Simulation summary

MgZnO<sub>2</sub> (#156) (P3m1 site ordering, fraction of unlike pairs = 50%) was studied in GGA-PBE, where its volume equals 12 Å³/atom.
Na<sub>2</sub>HCl (#166) was studied in GGA-PBE (remark: doubtful), where its birefringence (extraordinary less ordinary index) equals -0.033.
In3Na5O4 (Pmm2) was studied in r²SCAN+D3(BJ) (remark: doubtful), where its density of states within about 0.4 eV of the Fermi level equals 0.116 states/eV per atom.
Sc<sub>2</sub>GaAlO<sub>6</sub> (#187) was studied in GGA-PBE, where its hole mass (harmonic mean over directions) equals 1.162 m_e.
Within GGA-PBE, ZnPt2In3 (R3m) is found to have a density of 10.28 g/cm³, a mean distance to the nearest neighbour of 2.716 Å, a lattice constant a of 4.508 Å, a lattice constant c of 22.04 Å and a mean distance from the Zn site to its 4 nearest neighbours of 2.746 Å.
In<sub>2</sub>SeS (#160) (at 6 GPa) was studied in PET-OMAD-S+D3(BJ) (machine-learned potential), where its lowest optical phonon at the zone centre (negative if imaginary) equals 38.74 cm⁻¹.
cubic CsO<sub>4</sub>Cl (uniaxial [110] strain of -1%) was studied in GGA-PBE, where its electron effective mass equals 0.57 m_e.
Experiment gives Co (Fm-3m) a saturation moment per atom of 1.7 μB (fcc, bulk phase value). Within GGA-PBEsol, cobalt (#225) is found to have a magnetic moment of 1.6 μB/atom.
Within PBE+D3, GaAlSe<sub>3</sub> (#8) is found to have a hole mass (harmonic mean over directions) of 0.742 m_e.
cubic CsHgCl<sub>3</sub> (uniaxial [110] strain of +1.5%) was studied in PBE+D3(BJ), where its lowest optical phonon at the zone centre (negative if imaginary) equals 35.33 cm⁻¹.
WMo<sub>2</sub> (#69) (+2% [001] uniaxial strain, lateral dimensions fixed) was studied in r²SCAN, where its density of states within about 0.2 eV of the Fermi level equals 0.490 states/eV per atom and its mean Fermi velocity equals 8.132 10⁵ m/s.
Within PET-OMat-S (machine-learned potential), CaZrCo<sub>10</sub> (#191) is found to have a volume of 13 Å³/atom.
Within r²SCAN+D3(BJ), InGa<sub>3</sub>S<sub>4</sub> (#156) (+2% equibiaxial strain in (0001), other strain components zero) is found to have a mean distance to the nearest neighbour of 2.399 Å, a shortest distance from Ga to its first shell of neighbours of 2.368 Å and a longest distance from Ga to its first shell of neighbours of 2.620 Å.
Within PBE+D4, Na<sub>6</sub>Te<sub>2</sub>O<sub>8</sub>FCl (#225) is found to have a volume of 17 Å³/atom.
erbium monosulfide (#194) was studied in GGA-PBE, where its formation energy equals -2.1 eV/atom.
Within LDA, PbGe<sub>2</sub>Se<sub>3</sub> (#164) is found to have a volume of 23 Å³/atom.